Computed values

r2SCAN+rVV10 gives the gold (111) [Fm-3m]/strontium zinc oxide (001) [Pnma] interface (remark: this method failed a lab check: work of separation) a work of separation of 1.12 J/m².